First-principles data

We ran RPBE ΔSCF on r2SCAN+rVV10 geometries on a surface W atom (bonded to 10 W, and to 2 C of the adsorbate; 0.1 Å above the adsorbate-free surface's top heavy atom) beside intact adsorbed Ru(EtCp)2 on pristine W(110) (surface concentration Γ = 0.88 nm⁻²) (remark: its lab check passed, but had no case like this; partly dissociated, with a bond stretched by over 18%) and found that its W 4f7/2 core-level binding energy relative to EF (calibrated against one experimental peak) is 31.28 eV and its XPS chemical shift of W 4f7/2 from the substrate component is -0.11 eV.